At the hybrid DFT (HSE06) level, intermetallic ScZrRhCu (F-43m, cubic) (+0.75% (001) biaxial strain) shows a mean density of states in a window of roughly ±0.2 eV centred on EF of 0.574 states/eV per atom, a mean carrier speed at the Fermi energy of 4.872 10⁵ m/s, an energy relative to the unstrained structure of 1.131 meV per atom and a mean in-plane stress σ∥ (positive = tensile) of 1.445 GPa.